DFT results

Q: What does r2SCAN meta-GGA give for ZrW2TiC4 in C2/m (+1.6% biaxial strain in the (001) plane)?
A: The density of states within about 0.2 eV of the Fermi level is 0.321 states/eV per atom, the energy relative to the unstrained cell is 10.78 meV/atom and the mean in-plane stress, positive in tension is 9.359 GPa.

Q: What does PBEsol+U give for Eu in P63/mmc?
A: The density of states within about 0.2 eV of the Fermi level is 1.422 states/eV per atom, the mean Fermi velocity is 3.147 10⁵ m/s, the spin polarisation near the Fermi level is 31.40 % and the largest spin moment on one atom is 6.860 μB.
Experimentally, Eu (Im-3m) has an ordered moment of 5.9 μB (for Eu, average atomic moment, neutron diffraction).

Task: estimate the optB86b-vdW result for the manganese aluminum boride MnAlB in Cmmm.
Answer: density of states within about 0.2 eV of the Fermi level 0.475 states/eV per atom

Q: What does DFT-LDA give for Cd5Se4Te in I4/mmm?
A: The density of states within about 0.2 eV of the Fermi level is 0.317 states/eV per atom.

Task: estimate the MS-B86bl result for Ga4AlN2As3 in R3m (at 10 GPa).
Answer: density of states within about 0.2 eV of the Fermi level 0.066 states/eV per atom

Task: estimate the r2SCAN meta-GGA result for the rhodium rhenium arsenide Rh3ReAs4 in Pm (+2% biaxial strain in the (001) plane, other dimensions held).
Answer: density of states within about 0.2 eV of the Fermi level 0.536 states/eV per atom, energy relative to the unstrained cell 15.52 meV/atom and mean in-plane stress, positive in tension 7.428 GPa

Task: estimate the WC result for the titanium oxide Ti6O in P-31m (+2% uniaxial strain along [0001], other dimensions held).
Answer: density of states within about 0.2 eV of the Fermi level 0.818 states/eV per atom

Task: estimate the rMS-RPBEl result for intermetallic Mg5Cd in Amm2 (remark: doubtful).
Answer: density of states within about 0.2 eV of the Fermi level 0.334 states/eV per atom

Q: What does DFT-LDA give for Ti3NbCo2 in P4/mmm?
A: The density of states within about 0.2 eV of the Fermi level is 0.954 states/eV per atom.

Task: estimate the r2SCAN meta-GGA result for intermetallic Au2InBi2 in P21/m (remark: doubtful).
Answer: density of states within about 0.2 eV of the Fermi level 0.344 states/eV per atom

Q: What does DFT-LDA give for intermetallic Sc3Co2Al4 in P-6 (spins ferromagnetic)?
A: The density of states within about 0.2 eV of the Fermi level is 0.729 states/eV per atom, the spin polarisation near the Fermi level is -7.62 % and the largest spin moment on one atom is 0.321 μB.

Q: What does GFN1-xTB (tight binding) give for the silver copper iodide AgCu2I4 in P-42m (-1% biaxial strain in the (110) plane)?
A: The density of states within about 0.2 eV of the Fermi level is 1.151 states/eV per atom, the energy relative to the unstrained cell is 0.684 meV/atom and the mean in-plane stress, positive in tension is -0.413 GPa.

Task: estimate the LAK result for the bismuth vanadium hydride BiVH6 in R-3.
Answer: density of states within about 0.2 eV of the Fermi level 0.725 states/eV per atom, spin polarisation near the Fermi level 97.87 % and largest spin moment on one atom 1.775 μB

Q: What does DFT (PBEsol) give for ScRu2BP in Cmcm?
A: The density of states within about 0.2 eV of the Fermi level is 0.469 states/eV per atom, the shear modulus (Hill average) is 64.28 GPa, the Young's modulus (Hill average) is 174.6 GPa, the Poisson's ratio (Hill average) is 0.358, the longitudinal speed of sound in a polycrystal is 6.509 km/s and the transverse speed of sound in a polycrystal is 3.057 km/s.

Q: What does DFT-LDA give for the rubidium gold fluoride RbAuF4 in P4/mmm?
A: The density of states within about 0.2 eV of the Fermi level is 0.158 states/eV per atom.

Task: estimate the SCAN+rVV10 result for intermetallic Ni2Cu3 in Immm (-1% biaxial strain in the (100) plane).
Answer: density of states within about 0.2 eV of the Fermi level 0.853 states/eV per atom and largest spin moment on one atom 0.455 μB

Q: What does r2SCAN meta-GGA give for the cadmium tin zinc selenide Cd2Sn2ZnSe5 in R3m (at 4.5 GPa)?
A: The density of states within about 0.2 eV of the Fermi level is 0.081 states/eV per atom.

Task: estimate the r2SCAN+D3(BJ) result for the bismuth selenide Bi3Se4 in R-3m (+2% uniaxial strain along [0001], other dimensions held).
Answer: density of states within about 0.2 eV of the Fermi level 0.375 states/eV per atom, energy relative to the unstrained cell 0.906 meV/atom and uniaxial stress, positive in tension 0.572 GPa

Q: What does AM05 give for intermetallic Hf2FeIr3 in Cmmm?
A: The density of states within about 0.2 eV of the Fermi level is 0.852 states/eV per atom, the spin polarisation near the Fermi level is -54.58 % and the largest spin moment on one atom is 2.471 μB.

Task: estimate the r2SCAN meta-GGA result for the barium nickel silver silicide Ba2NiAg3Si2 in P3m1.
Answer: density of states within about 0.2 eV of the Fermi level 0.421 states/eV per atom

Task: estimate the r2SCAN meta-GGA result for intermetallic CoPd5 in Amm2.
Answer: density of states within about 0.2 eV of the Fermi level 1.024 states/eV per atom, spin polarisation near the Fermi level -61.37 % and largest spin moment on one atom 2.358 μB

Q: What does WC give for ScInPo2 in P-3m1?
A: The density of states within about 0.2 eV of the Fermi level is 0.180 states/eV per atom, the mean Fermi velocity is 5.072 10⁵ m/s, the shear modulus (Hill average) is 17.16 GPa, the Young's modulus (Hill average) is 44.34 GPa, the elastic constant C11 is 52.23 GPa and the elastic constant C12 is 23.32 GPa.

Task: estimate the HSE06 hybrid DFT result for C15 TaCo2 in Fd-3m.
Answer: density of states within about 0.2 eV of the Fermi level 0.642 states/eV per atom, spin polarisation near the Fermi level -24.08 % and largest spin moment on one atom 2.256 μB

Q: What does rev-vdW-DF2 give for FePSe4 in C2/m?
A: The density of states within about 0.2 eV of the Fermi level is 0.454 states/eV per atom, the spin polarisation near the Fermi level is -62.98 % and the largest spin moment on one atom is 0.946 μB.

Task: estimate the r2SCAN meta-GGA result for Ti2Mn2Co2AlGe in P-4m2 (on the lattice of Ti2Mn2Ir2AlGe) (remark: doubtful).
Answer: density of states within about 0.2 eV of the Fermi level 0.999 states/eV per atom, spin polarisation near the Fermi level -50.69 % and largest spin moment on one atom 3.336 μB

Q: What does DFT (PBEsol) give for intermetallic Au2Ag2Ga in P4/mbm?
A: The density of states within about 0.2 eV of the Fermi level is 0.320 states/eV per atom and the energy relative to the C2/c structure is 82.21 meV/atom.

Q: What does PBEsol+U+SOC give for anti-ThCr2Si2-type Gd2BiO2 (+4.5% shear strain between [100] and [001])?
A: The density of states within about 0.2 eV of the Fermi level is 0.136 states/eV per atom, the largest spin moment on one atom is 6.817 μB and the largest orbital moment on one atom, in size is 0.007 μB.

Task: estimate the DFT-LDA result for intermetallic Ca2CoZn2 in Immm (on the lattice of Ca2PdZn2).
Answer: density of states within about 0.2 eV of the Fermi level 0.800 states/eV per atom and largest spin moment on one atom 0.031 μB

Q: What does r2SCAN meta-GGA give for intermetallic TaMo in C2/m?
A: The density of states within about 0.2 eV of the Fermi level is 0.601 states/eV per atom, the shear modulus (Hill average) is 93.55 GPa, the Young's modulus (Hill average) is 248.0 GPa, the Poisson's ratio (Hill average) is 0.326, the longitudinal speed of sound in a polycrystal is 5.126 km/s and the transverse speed of sound in a polycrystal is 2.607 km/s.

Task: estimate the HSE03 result for the nickel telluride Ni2Te in Cmcm (on the lattice of Ni2Se).
Answer: density of states within about 0.2 eV of the Fermi level 0.615 states/eV per atom

Task: estimate the HSE06 hybrid DFT result for intermetallic Au2Pb5 in R-3m (at 1 GPa).
Answer: density of states within about 0.2 eV of the Fermi level 0.418 states/eV per atom

Q: What does HSE12 give for intermetallic BaLaPt4 in F-43m?
A: The density of states within about 0.2 eV of the Fermi level is 0.443 states/eV per atom.